We ran MACE-MPA-0 (machine-learned potential) on Tc substituting for Re in RbReO4 [C2/c] (1 in 4) and found that its substitution energy is 1.2 eV.